First-principles data

At the r2SCAN+rVV10 level, RbMg$_4$AsP$_2$ (P4/mmm, no. 123) shows a mean electron effective mass of 0.39 m_e.